{"formula": "reaction PhEt* → cyclo[C(CHCH3)CHCHCHCHCH]* + H* on Ru(0001)", "case": "PhEt: ethylbenzene", "xc": "r2SCAN+rVV10//rev-vdW-DF2", "remark": "not checked against measurements", "reaction energy (each species adsorbed separately) [eV]": -0.72}
{"formula": "*SiH2Br → *SiHBr + *H over Mo(321)", "xc": "RPBE//rev-vdW-DF2", "remark": "not checked against measurements", "reaction energy (each species adsorbed separately) [eV]": -0.81}
{"formula": "elementary step Rh(CH3)(CO)2* → Rh(CO)2* + CH3* on RhAl(110) with mixed Al/Rh termination", "xc": "r2SCAN+rVV10//rev-vdW-DF2", "remark": "this method puts whole depositions too far uphill", "reaction energy (each species adsorbed separately) [eV]": -0.52}
{"formula": "the reaction SiHCl3* → SiHCl2* + Cl* on Si-terminated NbSi2(10-12)", "xc": "optB88-vdW//rev-vdW-DF2", "remark": "not checked against measurements", "reaction energy (each species adsorbed separately) [eV]": -0.98}
{"formula": "dimerized Si(100)-(2×1) surface saturated with one H atom per dimer atom", "case": "reaction Si-H* + Si3H8 → Si-SiH2(SiH3)* + SiH4, 1.18 nm² cell", "xc": "ωB97M-V//r2SCAN+rVV10", "remark": "not checked against measurements", "reaction energy (from the separated reactants to the adsorbed products) [eV]": -0.53, "reaction energy (from the separated reactants to the separated products) [eV]": -0.37, "desorption energy of the gaseous product [eV]": 0.16}
{"formula": "reaction RhCp(CO)2* → RhCp(CO)* + CO* on Rh(211)", "xc": "r2SCAN+rVV10//rev-vdW-DF2", "remark": "this method puts whole depositions too far uphill; a bond is so stretched that an adsorbate may be little more than its pieces; the slab's lower magnetic state isn't used", "reaction energy (each species adsorbed separately) [eV]": -0.33}
{"formula": "a-Al2O3 with a surface OH coverage of 7.2 per nm²", "case": "reaction [C2H3O2]* + Mo(cht)(CO)3 → [C2H3O2]Mo(cht)(CO)2* + CO (Mo(cht)(CO)3 = tricarbonyl(cycloheptatriene)molybdenum) at a full inhibitor layer of acetic acid (bound by AcOH + OH* → C2H3O2* + H2O; 5.4 per nm²), 1.11 nm² cell", "xc": "r2SCAN+rVV10", "remark": "not checked against measurements; one patch of a glass that a learned potential made; the reference layer relaxed to a lower form; the slab has a lower form", "reaction energy (from the separated reactants to the adsorbed products) [eV]": 0.58, "reaction energy (from the separated reactants to the separated products) [eV]": 0.83}
{"formula": "a-HfO2 with a surface OH coverage of 6.7 per nm²", "case": "reaction O-H* + HfCp2Me2 → O-Hf(C5H5)Me2* + CpH (HfCp2Me2 = bis(cyclopentadienyl)dimethylhafnium) at a full inhibitor layer of trimethoxy(propyl)silane (bound by Si(nPr)(OMe)3 + H* → SiC5H13O2* + CH4O; 2.5 per nm²), less one molecule per cell,, 1.19 nm² cell", "xc": "r2SCAN+rVV10", "remark": "not checked against measurements; one patch of a glass that a learned potential made", "reaction energy (from the separated reactants to the adsorbed products) [eV]": 0.13, "reaction energy (from the separated reactants to the separated products) [eV]": 0.32}
{"formula": "HF_ads → F_ads + H_ads on the (110) surface of tungsten", "xc": "rev-vdW-DF2", "remark": "not checked against measurements", "reaction energy (each species adsorbed separately) [eV]": -1.61}
{"formula": "a-SiO2 with a surface OH coverage of 4.1 per nm²", "case": "reaction O-H* + IMe → O* and (IMe·H)* (IMe = 1,3-dimethylimidazol-2-ylidene), 1.45 nm² cell", "xc": "HSE06-D3(BJ)//r2SCAN+rVV10", "remark": "not checked against measurements; one patch of a glass that a learned potential made; the reference surface relaxed to a lower form; the slab has a lower form", "reaction energy (from the separated reactants to the adsorbed products) [eV]": -2.19}
{"formula": "amorphous hydrogenated silicon carbide (a-SiC:H) containing 42 at.% hydrogen (Si40C44H60 model)", "case": "reaction Si-H + HCl → Si-Cl + H2 of one molecule with one Si-H bond, lowest found in a search over such bonds", "xc": "r2SCAN+rVV10", "remark": "this method missed its lab check on reaction energies; the glass is a bond-switching model", "reaction energy (from the free gas and the empty glass, with the by-product removed to the gas, negative if favourable) [eV]": -1.11}
{"formula": "the reaction NiO(CH2CHCH2)* → Ni(CH2CHCH2)* + O* on Ni(111)", "xc": "r2SCAN+rVV10//rev-vdW-DF2", "remark": "this method puts whole depositions too far uphill", "reaction energy (each species adsorbed separately) [eV]": 0.45}